a van der Waals heterobilayer of CdCl₂ on GaSe, antiparallel, sliding AbbA BaC → AbbA CbA (sites labeled bottom to top, uppercase for anions and lowercase for cations, strained to the same lattice parameter) was studied in r2SCAN+rVV10 (remark: not checked against measurements), where its sliding barrier out of AbbA BaC stacking equals 13.93 meV per unit cell, its sliding barrier per area (out of AbbA BaC stacking) equals 1.132 meV/Å² and its interlayer sliding barrier from the AbbA CbA stacking equals 11.83 meV per unit cell. Within r2SCAN+rVV10, a bilayer of GaSe-type Ga2SeTe (Se-Ga-Ga-Te from the bottom) sliding from AbbA BccB to AbbA CaaC stacking (stacking sequence read from the bottom up, capital letters denote anions) (remark: not checked against measurements) is found to have a sliding barrier (out of AbbA CaaC stacking) of 13.48 meV per unit cell.